| Compound | Symmetry | System | Functional | DOS within ~0.2 eV of E$_{F}$ [states/eV per atom] |
|---|---|---|---|---|
| (110)-oriented MoTiGe$_{2}$Si$_{2}$ surface | F222, #22 | d$_{slab}$ = 8.4 Å | LDA | 0.600 |